Computed values

The initial uptake of (diisopropylamino)silane after the inhibitor aniline (100 Pa; a full layer wherever it stays) on bare Ru(0001) surface relative to amorphous SiO2 with 4.1 OH nm⁻² (under 10 Pa of precursor) was studied in transition-state theory on optB88-vdW//r²SCAN+rVV10 (no better than guessing on published processes) (remark: r2SCAN+rVV10 missed its lab check on sticking probabilities; first steps on ideal surfaces, not a film's selectivity; one patch of a glass that a learned potential made; the reference surface relaxed to a lower form; the slab has a lower form; this approach missed its lab check on selectivity; uptake on Ru(0001) may be too high), where its log10 uptake rate on Ru(0001) minus log10 uptake rate on SiO2 at 150 °C equals 0.0, its log10 uptake rate on Ru(0001) minus log10 uptake rate on SiO2 at 250 °C equals 0.0 and its log10 uptake rate on Ru(0001) minus log10 uptake rate on SiO2 at 350 °C equals 0.1.